1. alpha-Al2O3, O vacancy defect, charge -1, spin 1/2, about C1 symmetry, nucleus: Al with 5 O at 1.83 to 2.05 Å, 3.61 Å from the atom with the most spin: HSE06 (remark: this charge is never the stable one) ²⁷Al quadrupolar coupling constant -9.19 MHz, EFG asymmetry parameter η 0.45, local spin population from Voronoi analysis 0.210 electrons, s-orbital spin population in the atom's PAW sphere 0.055 electrons, p contribution to the site's PAW-sphere spin magnetisation 0.051 electrons, d-projected spin magnetization within the atom's PAW sphere 0.015 electrons
2. AlN, H interstitial defect neighboring an Al vacancy defect, charge 0, spin 1, about Cs symmetry, nucleus: Al with 4 N at 1.87 to 1.89 Å, 1.87 Å from the atom with the most spin, mean of 2 alike, the lower in isotropic coupling's size of 2 such: r2SCAN on HSE06 geometries ²⁷Al quadrupolar coupling constant 2.44 MHz, local spin population from Voronoi analysis -0.003 electrons